First-principles data

Ba4BiCl5 [Immm] was studied in vdW-DF-C09, where its volume per atom equals 36.8 Å³/atom.
Within HSE06, IrSbTe [P213] is found to have a theoretical VBM–CBM gap of 1.23 eV.
BaSeSO6 [R3] (biaxially strained by +0.8% in the (0001) plane) was studied in HSE06+D3, where its theoretical VBM–CBM gap equals 5.51 eV.
K2HgSnSe4 [I-42m] (biaxially strained by -1.5% in the (001) plane) was studied in PET-MAD-S 1.6 (machine-learned potential), where its wavenumber of the lowest-lying optical phonon at the Brillouin zone centre (negative if imaginary) equals 36.19 cm^-1.